{"formula": "Hf3SnPb2O9", "sg": "P4/mmm", "xc": "r²SCAN", "ρ_calc [g cm⁻³]": 9.636, "average nearest-neighbor distance ⟨dNN⟩ [Å]": 2.226, "a-axis lattice constant [Å]": 4.114, "lattice parameter c [Å]": 12.34, "mean bond length between the Hf site and its 6 nearest neighbours [Å]": 2.057}
{"formula": "FeGa2Ag3SeS5", "sg": "P1", "xc": "r²SCAN", "ρ_calc [g cm⁻³]": 4.794, "average nearest-neighbor distance ⟨dNN⟩ [Å]": 2.355, "a-axis lattice constant [Å]": 5.754, "lattice constant b [Å]": 5.757, "lattice parameter c [Å]": 16.36, "mean bond length between the Fe site and its 4 nearest neighbours [Å]": 2.308}
{"formula": "fcc NpH2", "case": "biaxially strained by +2.4% in the (001) plane", "xc": "GGA-PBEsol", "remark": "not the ground state", "ρ_calc [g cm⁻³]": 11.61, "average nearest-neighbor distance ⟨dNN⟩ [Å]": 2.233, "minimum first-shell distance around Np [Å]": 2.233, "longest Np bond length in the first coordination shell [Å]": 2.233, "lattice strain Δd/d0 of the (001) planes [%]": -4.076, "measured": "unstrained NpH2 (fluorite, Fm-3m): density = 10.41 g/cm³"}
{"formula": "AuPSe2", "sg": "Pm", "xc": "r2SCAN+D3(BJ)", "ρ_calc [g cm⁻³]": 6.531, "average nearest-neighbor distance ⟨dNN⟩ [Å]": 2.227, "a-axis lattice constant [Å]": 5.432, "lattice constant b [Å]": 3.429, "lattice parameter c [Å]": 5.683, "β angle of the conventional unit cell [degrees]": 112.0}